First-principles data

adsorbed Al(C2H5)2(acac) on NiAl(100) with Al termination, acac: acetylacetonate by optB88-vdW//rev-vdW-DF2 (remark: the same calculation in rev-vdW-DF2 missed its lab check on binding energies) → harmonic ΔG_ads at 200 °C, 10 Pa -1.78 eV, harmonic ΔG_ads at 300 °C, 10 Pa -1.45 eV, harmonic ΔG_ads at 400 °C, 10 Pa -1.12 eV
cyclo[CH2CH2CH2CH2CH2]* on Al/Ru-terminated RuAl(110) by optB88-vdW//rev-vdW-DF2 (remark: the same calculation in rev-vdW-DF2 missed its lab check on binding energies) → harmonic ΔG_ads at 200 °C, 10 Pa 0.40 eV, harmonic ΔG_ads at 300 °C, 10 Pa 0.65 eV, harmonic ΔG_ads at 400 °C, 10 Pa 0.90 eV